Simulation summary

At the r2SCAN+rVV10 level, the reaction GaCH3(g) → GaCH3* (adsorption of a growth species) on clean AlN(11-20) (1.07 nm² cell) shows a shortest bond from the adsorbed Ga to the surface's N of 2.03 Å, a shortest bond from the adsorbed Ga to the surface's Al of 2.61 Å and a shortest bond from the adsorbed C to the surface's Al of 2.13 Å.